We ran HSE on Ag3 Cu1 O1 S1 (R3m) and found that its theoretical bandgap is 1.83 eV.
When a neutral C interstitial in nevskite (BiSe) (36-atom cell) is calculated with PBE+D3(BJ), the maximum host-atom displacement is 0.699 Å.
When In2GaAl3N6 (P31m) is calculated with GGA-PBE, the cell volume per atom is 12.5 Å^3/atom.
When Hf4 Si5 Ti4 (Cmmm) is calculated with GGA-PBE, the length of lattice vector a is 8.093 Å, the b-axis lattice constant is 8.768 Å and the cell length c is 6.758 Å.
When the (10-10) surface of wurtzite GaN (P63mc) (5.6 Å film) is calculated with PBE0@PBE, the theoretical bandgap is 3.64 eV. Experiment gives bulk GaN (P63mc) a band gap of 3.39 eV (bulk).
We ran r²SCAN on Al1 Ni2 P1 Ti2 (R3m) and found that its theoretical largest gap near EF is 0.519 eV and its theoretical HOMO-LUMO energy gap ΔEHL is 0.519 eV.
We ran PET-OMat-S (machine-learned potential) on a (010) slab of löllingite (FeAs₂) (15.0 Å film) and found that its specific surface energy is 1.13 J m-2.
We ran r²SCAN on Ge8 Si1 Sn3 (P31m) and found that its theoretical bandgap is 0.00 eV.